We ran r2SCAN+rVV10 on Zn(HSeO<sub>3</sub>)<sub>2</sub>·4H<sub>2</sub>O (C2/c) and found that its hole effective mass m<sub>h</sub>* at 12° from [001] is 3.2 m₀, its m<sub>h</sub>* (12° from a*) is 9.6 m₀ and its m*<sub>h</sub>,b is 37 m₀.
When Tl<sub>2</sub>SrPbO<sub>6</sub> (R3) is calculated with r2SCAN meta-GGA, the effective mass of holes in the a–b plane is 9.3 m₀ and the hole mass parallel to the c-axis is 5.9 m₀.
We ran r2SCAN+rVV10 on InGaAsP (R3m) and found that its effective mass of holes in the a–b plane is 0.26 m₀ and its hole mass parallel to the c-axis is 1.3 m₀.
We ran r2SCAN+U+rVV10 on MoBr<sub>3</sub> (P6<sub>3</sub>/mcm) and found that its effective mass of holes in the a–b plane is 4.5 m₀ and its hole mass parallel to the c-axis is 2.5 m₀.
When YAuSnTe<sub>3</sub> (Pnma) is calculated with r2SCAN+rVV10, the m*<sub>h</sub>,b is 0.15 m₀, the hole mass parallel to the c-axis is 0.63 m₀ and the hole effective mass along [100] is 0.65 m₀.
We ran r2SCAN meta-GGA on K3PaO4 (P2/c) and found that its hole effective mass m<sub>h</sub>* at 7° to the [101] axis is 5.6 m₀, its m*<sub>h</sub>,b is 10 m₀ and its hole effective mass m<sub>h</sub>* at 4° to the [10−1] axis is 16 m₀.
We ran r2SCAN+rVV10 on Cs3SbO4 (Pnma) and found that its m*<sub>h</sub>,b is 2.4 m₀, its hole mass parallel to the c-axis is 13 m₀ and its hole effective mass along [100] is 16 m₀.
When Ba<sub>3</sub>SrY<sub>8</sub>Cu<sub>4</sub>O<sub>20</sub> (Pm) is calculated with r2SCAN meta-GGA, the m*<sub>h</sub>,b is 1.9 m₀ and the hole mass parallel to the c-axis is 7.3 m₀.